Simulation summary

[r²SCAN+U] Tl2CuMnCl6 (space group I4/m): magnetic moment per atom = 0.40 μ_B/atom
[DFT (r2SCAN)] Al2Au5 (space group C2/c): bare Drude plasma energy = 6.06 eV, unscreened plasma energy (minimum over polarisation directions) = 5.79 eV, −Re(ε)/Im(ε) at a wavelength of 633 nm = 1.1, solar-weighted absorptance of an optically thick sample = 24 %, daylight transmittance of a 10 nm film = 27 %, width of the hyperbolic region = 0.00 eV
[DFT (r2SCAN)] CuPdSe (space group C2/m): n(Cu 3d) per atom summed over filled states = 9.7, normalized first moment of the occupied Cu 3d projected density of states about EF = -2.73 eV, n(Pd 4d) per atom summed over filled states = 9.3, normalized first moment of the occupied Pd 4d projected density of states about EF = -2.70 eV, n(Se 4p) per atom summed over filled states = 4.5, normalized first moment of the occupied Se 4p projected density of states about EF = -4.38 eV
[hybrid DFT (HSE06)] AgGe2MgO6 (space group C2/c): calculated min. direct gap = 1.96 eV
[DFT (r2SCAN)] Sc3ZrZn2 (space group P4/mmm): modulus of the zinc nuclear quadrupole coupling e²Qq/h = 2.54 MHz, position of the highest-frequency peak in the zinc NQR spectrum = 0.762 MHz
[DFT (r2SCAN)] Ba3H5I (space group Cmcm): E_form = -0.91 eV/atom
[r²SCAN+U] Fe2GeO5 (space group P-1): n(O 2p) per atom summed over filled states = 5.1, normalized first moment of the occupied O 2p projected density of states about the VBM = -3.07 eV
[DFT (r2SCAN)] URu3B2 (space group P6/mmm): n(U 6d) per atom summed over filled states = 2.7, normalized first moment of the occupied U 6d projected density of states about EF = -2.84 eV, n(U 5f) per atom summed over filled states = 2.8, normalized first moment of the occupied U 5f projected density of states about EF = -1.25 eV, n(Ru 4d) per atom summed over filled states = 7.1, normalized first moment of the occupied Ru 4d projected density of states about EF = -2.97 eV
[r²SCAN+U] Co3B7O13I (space group R3c): pressure coefficient of the band gap dE_g/dP = 1.6 meV/GPa, calculated derivative of the band gap with respect to ln V = -0.24 eV, calculated hydrostatic deformation potential of the lowest direct gap (dE/d ln V) = -0.60 eV, volume scaling exponent of the magnetic moment = 0.04, bulk modulus (K) = 155 GPa
[r²SCAN shifted to the HSE06 gap] F5GeLi (space group C2/c): direct-transition absorption onset at α = 1 × 10⁴ cm⁻¹ = 8.67 eV, calculated E_onset − Eg = 0.56 eV, direct-transition absorption onset at α = 10 × 10⁴ cm⁻¹ = 9.02 eV, direct absorption coefficient at 589 nm = 0.00 per μm, ideal solar cell efficiency for a 0.5 μm thick absorber with direct absorption only = 0.0 %
[DFT (r2SCAN)] B4CaRu4 (space group P4_2/nmc): Vzz(Ca) = -0.87 ×10²¹ V/m², asymmetry parameter of the electric field gradient at Ca = 0.00, modulus of the calcium nuclear quadrupole coupling e²Qq/h = 0.862 MHz, position of the highest-frequency peak in the calcium NQR spectrum = 0.185 MHz, Vzz(Ru) = -9.75 ×10²¹ V/m², asymmetry parameter of the electric field gradient at Ru = 0.01
[DFT (r2SCAN)] CuGaAlO4 (space group P4122): K0 = 207 GPa
[DFT (r2SCAN)] calcium thioaluminate (space group Cccm): K0 = 44 GPa
[r²SCAN+rVV10] Ag3SiTe4 (space group I-42m): real part of the relative permittivity at 633 nm = 7.2, imaginary dielectric function ε2(633 nm) = 4.2
[DFT (r2SCAN)] AuBi2Pd5 (space group Pmma): DOS at EF with SOC = 0.40 per eV per atom
[DFT (r2SCAN)] MnPdZr2 (space group P4/mmm): Zr 4d projected DOS at the Fermi level (states/eV per Zr atom) = 0.71, Mn 3d projected DOS at the Fermi level (states/eV per Mn atom) = 0.30, Pd 4d projected DOS at the Fermi level (states/eV per Pd atom) = 0.18
[DFT (r2SCAN)] RaSrYNbO6 (space group C2/c): E_form = -3.33 eV/atom
[r²SCAN+rVV10] aluminum monotelluride (space group P-3m1): shear modulus G = 14.7 GPa, Young's modulus of elasticity = 36.7 GPa, Poisson's ratio σ = 0.25, D_calc = 4.08 g/cm^3, bulk modulus (K) = 20.4 GPa, AU = 3.2
[DFT (r2SCAN)] BaCuIn2Sn (space group I4mm): ratio of absorption cross-section to particle volume for a small sphere suspended in water at wavelengths of 400 to 700 nm = 13 μm²/μm³, ratio of absorption cross-section to particle volume for a small sphere suspended in water at wavelengths of 700 to 1350 nm = 5.6 μm²/μm³
[r²SCAN+U] BMn3O5 (space group P2/m): bulk/shear modulus ratio = 3.19, P-wave velocity VP = 7.13 km/s, transverse elastic wave velocity vt = 3.35 km/s, vm = 3.78 km/s, Debye temperature = 516 K, κL,min = 1.6 W m⁻¹ K⁻¹
[DFT (r2SCAN)] Cu4Mg5Ni (space group P4/mmm): reflectivity (450 nm) = 74 %, reflectivity (550 nm) = 75 %, reflectivity (633 nm) = 71 %, reflectivity (650 nm) = 70 %
[r²SCAN+rVV10] lanthanum ditelluride (space group Pma2): onset of interband transitions = 0.48 eV, solar-weighted absorptance of an optically thick sample = 56 %, daylight transmittance of a 10 nm film = 53 %, width of the hyperbolic region = 0.00 eV, mean imaginary part of the interband dielectric function from 800 to 2500 nm = 25
[DFT (r2SCAN)] NiSe5Y6 (space group C2/m): stiffness coefficient c44 = 52.3 GPa, stiffness coefficient c55 = 54.5 GPa, stiffness coefficient c66 = 45.1 GPa, stiffness coefficient c15 = -13.4 GPa, stiffness coefficient c25 = 13.3 GPa, stiffness coefficient c35 = -1.1 GPa
[r²SCAN+U] BaEu2O5V (space group Immm): closest V–O contact distance = 1.89 Å, closest Eu–O contact distance = 2.39 Å, closest Ba–O contact distance = 2.91 Å
[DFT (r2SCAN)] filled skutterudite Fe4NpP12: VBM offset between the two spin channels = 0.07 eV, absolute difference between majority- and minority-spin CBM energies = 0.65 eV
[r²SCAN+rVV10] La6FeBi2 (space group Fm-3m): V/N = 30.6 Å³ per atom
[r²SCAN+U shifted to the HSE06 gap] FeO14P4Sb (space group Pna2_1): na(589 nm) = 1.70, index of refraction along b at a wavelength of 589 nm = 1.71, refractive index nc at 589 nm = 1.71
[DFT (r2SCAN)] LaMnMoSi2 (space group I-4m2): magnetic moment per atom = 0.42 μ_B/atom
[DFT (r2SCAN)] SrZr2Pt2 (space group I4/mmm): DOS at EF with SOC = 0.52 per eV per atom
[DFT (r2SCAN)] CaCuGa2Pt (space group P4/nmm): DOS(EF) = 0.41 per eV per atom
[DFT (r2SCAN)] AgAsMg (space group Pnma): Vzz(As) = 8.53 ×10²¹ V/m², asymmetry parameter of the electric field gradient at As = 0.29, modulus of the arsenic nuclear quadrupole coupling e²Qq/h = 64.2 MHz, position of the highest-frequency peak in the arsenic NQR spectrum = 32.5 MHz
[r²SCAN+rVV10] NpRb2Se6U (space group Fm-3m): ⟨V_Bader⟩(Rb) = 29.6 Å3, ⟨V_Bader⟩(U) = 18.6 Å3, ⟨V_Bader⟩(Np) = 19.9 Å3, ⟨V_Bader⟩(Se) = 36.9 Å3